Computed values

r2SCAN+rVV10 shifted to the HSE06 gap predicts that monoclinic OsKBr$_6$ in No. 15 has a computed absorption onset relative to the band gap of 0.07 eV, a direct-transition absorption onset at α = 10 × 10⁴ cm⁻¹ of 1.86 eV, a direct optical absorption coefficient α at λ = 589 nm of 31 per μm and a η$_{max}$ of an ideal 0.5 μm thick solar cell (direct transitions only) of 28.2 %.